{"compound": "Li2MnH4", "space_group": "Cmmm, no. 65", "method": "r2SCANh", "magnetic moment [μB per atom]": 0.00}
{"compound": "Gd", "space_group": "Fm-3m, no. 225", "method": "r2SCAN meta-GGA", "magnetic moment [μB per atom]": 7.00, "observed": "Gd (phase not stated): saturation moment per atom 7.55 μB (saturation moment of metal)"}
{"compound": "Bi2Ge3Se6", "space_group": "R-3m, no. 166", "method": "optB86b-vdW", "magnetic moment [μB per atom]": 0.00}
{"compound": "NaPF6", "space_group": "Fm-3m, no. 225", "method": "r2SCAN+rVV10", "magnetic moment [μB per atom]": 0.00}
{"compound": "Li3Cu(CO3)(PO4)", "space_group": "P21/m, no. 11", "method": "r2SCAN+U", "magnetic moment [μB per atom]": 0.00}
{"compound": "Pd6CuTe", "space_group": "C2/m", "method": "r2SCAN meta-GGA", "magnetic moment [μB per atom]": 0.00}
{"compound": "Ca2NdNbO6", "space_group": "P21, no. 4", "method": "r2SCAN meta-GGA", "remark": "4f moments left out", "magnetic moment [μB per atom]": 0.00}
{"compound": "Pd7Ga", "space_group": "Fm-3m", "method": "r2SCAN meta-GGA", "magnetic moment [μB per atom]": 0.00}
{"compound": "Y5Al3C4", "space_group": "C2/m, no. 12", "method": "r2SCAN meta-GGA", "magnetic moment [μB per atom]": 0.00}
{"compound": "GdFeAl4", "space_group": "Pmma, no. 51", "method": "r2SCAN meta-GGA", "magnetic moment [μB per atom]": 0.00}
{"compound": "Ca4Fe9O17", "space_group": "P1, no. 1", "method": "r2SCAN+U", "remark": "the magnetic order is undecided", "magnetic moment [μB per atom]": 0.00}
{"compound": "La2PtGe3", "space_group": "P6/mmm, no. 191", "method": "r2SCAN meta-GGA", "magnetic moment [μB per atom]": 0.00}